[harmonic transition-state theory on r2SCAN+rVV10//rev-vdW-DF2] elementary step CCHCHC* + * → CHCHC* + C* on Ru(0001) (remark: the same calculation in rev-vdW-DF2 missed its lab check on barriers): log₁₀ of the forward rate constant kf (s⁻¹) at 200 °C = -0.4, log₁₀ of the forward rate constant kf (s⁻¹) at 300 °C = 2.0, log₁₀ of the forward rate constant kf (s⁻¹) at 400 °C = 3.6, common logarithm of the rate constant of the back reaction in s⁻¹ per site, at 300 °C and unit coverages = 2.7
[harmonic transition-state theory on optB88-vdW//rev-vdW-DF2] surface reaction Mo(N(CH3)2)4(ads) → Mo(CH3NCH2)(N(CH3)2)3(ads) + H(ads) on Mo(110) at a preadsorbed O coverage of 4.6 nm⁻², in-plane cell area 1.75 nm² (remark: the same calculation in rev-vdW-DF2 missed its lab check on clean surfaces' barriers; may be too fast, as any rise to the separated fragments isn't counted): log₁₀ of the forward rate constant kf (s⁻¹) at 200 °C = 8.3, log₁₀ of the forward rate constant kf (s⁻¹) at 300 °C = 9.1, log₁₀ of the forward rate constant kf (s⁻¹) at 400 °C = 9.6, log10 of the reactive sticking coefficient at 300 °C, neglecting site blocking by the layer = 0.0